Simulation summary

rock-salt scandium nitride, neutral F in an interstitial position, 32-atom cell, Sc-rich growth conditions by GGA-PBEsol (remark: doubtful: it includes the strain energy of another functional's geometry) → ΔE_f 0.6 eV
HfZrN2 (space group P-6m2), neutral N interstitial, 36-atom cell, from the pure elements by PET-MAD-S 1.6 (machine-learned potential) → ΔE_f 3.4 eV
orthorhombic PdPtSTe (space group Pmm2), neutral vacancy on the Te sublattice, 32 atoms per supercell, pure elements as reference by GGA-PBEsol → ΔE_f 3.1 eV
monoclinic CdZnAl4O8 (cadmium zinc aluminum oxide) (space group Cm), neutral vacancy on the O sublattice (site 2 of 8), 28 atoms per supercell, pure elements as reference by LDA (remark: doubtful: it includes the strain energy of another functional's geometry) → ΔE_f 6.6 eV
rhombohedral germanium (Ge) (space group R-3m), neutral monovacancy, in-plane strain: +1.6% biaxial, plane: (111), cell size: 32 atoms, μ_i = μ_i(pure element) by rev-vdW-DF2 → ΔE_f 2.4 eV; vs expt.: Ge (diamond cubic, Fd-3m): vacancy formation energy = 2 eV (approximate, charged vacancies, quenching)
orthorhombic yttrium orthoaluminate (YAlO3) (space group Imma), neutral Al-on-Y antisite defect, 40 atoms per supercell, pure elements as reference by SevenNet-l3i5 (machine-learned potential) → ΔE_f 3.5 eV
trigonal Cd2SSe (space group P3m1), neutral S self-interstitial, 36 atoms per supercell, pure elements as reference by PET-OMat-S (machine-learned potential) → ΔE_f 1.2 eV
monoclinic ScInSi2O7 (space group C2), neutral vacancy on the O sublattice (site 2 of 4), 33 atoms per supercell, pure elements as reference by MACE-MPA-0 (machine-learned potential) → ΔE_f 5.2 eV